Simulation summary

* Fe5Ni2 in C2/m, +2.4% biaxial strain in the (001) plane: GGA-PBE cell volume per atom 12 Å³ per atom
* Sc2BiAlO6 in R3: r²SCAN cell volume per atom 12 Å³ per atom